compound	symmetry	case	method	remark	result
Sc4Au3Ge	R-3m	neutral Vac_Sc (14-fold site), 32-atom cell	DFT (r2SCAN)	doubtful: the average over energy may be far from the value at the Fermi level itself, and can even change the other way	density of states within about 0.4 eV of the Fermi level 0.618 states/eV per atom
Mo3Al2C	P4132	-	HSEsol	-	density of states within about 0.4 eV of the Fermi level 0.478 states/eV per atom
Ti3InO	Cmcm	-	HSEsol	-	density of states within about 0.4 eV of the Fermi level 0.407 states/eV per atom
In4Al4S7I	Cm	far pair	DFT (LDA)	-	density of states within about 0.4 eV of the Fermi level 0.059 states/eV per atom
YbPdCu4	F-43m	Y substituting for Yb, 1 in 4	r2SCAN+SOC	doubtful: the average over energy may be far from the value at the Fermi level itself, and can even change the other way	density of states within about 0.4 eV of the Fermi level 1.481 states/eV per atom
CeCoGe3	I4mm	Zr_Ce, 1 in 5	DFT-PBEsol	-	density of states within about 0.4 eV of the Fermi level 1.765 states/eV per atom
Ta2VFe3	P6_3/mmc	neutral Va_Fe, 36-atom cell	vdW-DF2	-	density of states within about 0.4 eV of the Fermi level 1.381 states/eV per atom; spin polarisation near the Fermi level -6.76 %; net spin moment of the cell 14.17 μB; largest spin moment on one atom 1.300 μB
RhCoCuAl3	C2	Ni_Rh, 1 in 4	optB88-vdW	-	density of states within about 0.4 eV of the Fermi level 0.449 states/eV per atom
Ge2SbSe3	P-1	-	mBEEF	-	density of states within about 0.4 eV of the Fermi level 0.206 states/eV per atom
Ti6V2FePt3N3	C2/m	-	DFT (r2SCAN)	doubtful: the average over energy may be far from the value at the Fermi level itself, and can even change the other way	density of states within about 0.4 eV of the Fermi level 0.591 states/eV per atom
Ba2MoO4	I4/mmm	-	TM	-	density of states within about 0.4 eV of the Fermi level 0.409 states/eV per atom
MgTiNi4	F-43m	neutral Ni_Ti, 24-atom cell	TASK	-	density of states within about 0.4 eV of the Fermi level 0.902 states/eV per atom
CsCl-type VRu	-	Ca_V, 12.5% Ca	TM	-	density of states within about 0.4 eV of the Fermi level 1.087 states/eV per atom; spin polarisation near the Fermi level 33.22 %; net spin moment of the cell 3.568 μB; largest spin moment on one atom 0.778 μB
Hf2Zr3N4	P-3m1	-	HISS	-	density of states within about 0.4 eV of the Fermi level 0.299 states/eV per atom
BaCuMnSe3	Cmcm	neutral Mn_i, 36-atom cell	DFT-PBEsol	-	density of states within about 0.4 eV of the Fermi level 0.327 states/eV per atom; spin polarisation near the Fermi level 79.24 %; net spin moment of the cell 31 μB; largest spin moment on one atom 3.977 μB
TiRh5As	P4/mmm	-	hybrid DFT (HSE06)	-	density of states within about 0.4 eV of the Fermi level 0.516 states/eV per atom